DFT results

Crystal  System  Theory  Remark  Result
one Ca atom on a free-standing pristine PtS2 monolayer with the octahedral 1T structure  at the transition state for passing through  r²SCAN+rVV10  -  sheet deformation energy 6.27 eV
single Pb atom on free-standing ML h-BN with an B-rich 5-7 tilt grain boundary (B-B bonds, misorientation 21.8°)  at the transition state for passing through  r²SCAN+rVV10  -  sheet deformation energy 11.12 eV
one Hf atom on free-standing monolayer 1H-NbS2 with one S vacancy in the upper face  at the transition state for passing through  rev-vdW-DF2  -  sheet deformation energy 5.29 eV
Bi adatom on free-standing 1H-MoSe2 monolayer with a MoSe_3 vacancy cut from the upper face, one Mo removed with three of its Se neighbours  at the transition state for passing through  r²SCAN+rVV10  -  sheet deformation energy 1.92 eV
single Mg atom on freestanding pristine monolayer 1H-MoTe2  at the transition state for passing through  r²SCAN+rVV10  -  sheet deformation energy 4.01 eV
single Cu atom on unsupported pristine trigonal-prismatic (1H) monolayer WSe2 at 2% equibiaxial tensile strain  at the transition state for passing through  r²SCAN+rVV10  -  sheet deformation energy 2.60 eV
one Pt atom on unsupported monolayer h-BN with a di-vacancy defect  at the transition state for passing through  r²SCAN+rVV10  -  sheet deformation energy 1.47 eV
isolated calcium atom on a free-standing hexagonal BN monolayer with a single nitrogen vacancy  at the transition state for passing through  r²SCAN+rVV10  -  sheet deformation energy 7.23 eV
one K atom on a free-standing trigonal-prismatic (1H) WS2 monolayer missing one S atom from its upper face  at the transition state for passing through  r²SCAN+rVV10  -  sheet deformation energy 7.87 eV
one Ag atom on a suspended 1H-MoS2 monolayer having a single upper-face S vacancy, with 4% biaxial tensile strain  at the transition state for passing through  r²SCAN+rVV10  -  sheet deformation energy 3.62 eV
one Mg atom on a free-standing trigonal-prismatic (1H) TaS2 monolayer missing one S atom from its upper face  at the transition state for passing through  rev-vdW-DF2  -  sheet deformation energy 4.07 eV
one Ti atom on a free-standing pristine ZrS2 monolayer with the octahedral 1T structure  at the transition state for passing through  r²SCAN+rVV10  -  sheet deformation energy 4.09 eV
single argon atom on a suspended graphene membrane with one six-membered ring removed and the 6 pore-rim atoms replaced by nitrogen  at the transition state for passing through  r²SCAN+rVV10  -  deformation energy E_def of the sheet 0.02 eV; M_tot (spin) 0.00 μ_B
one tungsten atom on an unsupported 1H-WS2 monolayer with two neighbouring columns of sulfur removed  at the transition state for passing through  r²SCAN+rVV10  -  sheet deformation energy 5.22 eV
one Rh atom on free-standing monolayer 1T-PtSe2 with two Se vacancies, one in each face and as close as they can be  at the transition state for passing through  r²SCAN+rVV10  -  sheet deformation energy 0.92 eV
Sn adatom on free-standing 1H-MoS2 monolayer with a MoS_3 vacancy cut from the upper face, one Mo removed with three of its S neighbours  at the transition state for passing through  r²SCAN+rVV10  -  sheet deformation energy 0.79 eV
one In atom on unsupported monolayer h-BN with a hole formed by removing one N and its three neighbours, its 6 rim atoms each bonded to one H  at the transition state for passing through  r²SCAN+rVV10  -  sheet deformation energy 0.87 eV
one Se atom on free-standing monolayer h-BN with a divacancy  at the transition state for passing through  r²SCAN+rVV10  bonds of the sheet break open  deformation energy E_def of the sheet 1.59 eV; M_tot (spin) 0.00 μ_B
single Sr atom on freestanding pristine monolayer 1H-NbS2  at the transition state for passing through  rev-vdW-DF2  -  sheet deformation energy 6.18 eV
one In adatom on free-standing monolayer 1H-MoS2 with a 21.8° pentagon/heptagon tilt grain boundary (Mo-Mo bonded)  at the transition state for passing through  r²SCAN+rVV10  -  sheet deformation energy 2.60 eV